cubic strontium iron niobate (Sr2FeNbO6) in Fm-3m was studied in WC (remark: not the ground state; doubtful: it includes the strain energy of another functional's geometry), where its ΔHf equals -2.57 eV atom⁻¹.
monoclinic NaAsTi2O6 in C2/m was studied in HSE06, where its atomic volume equals 13.4 Å^3/atom.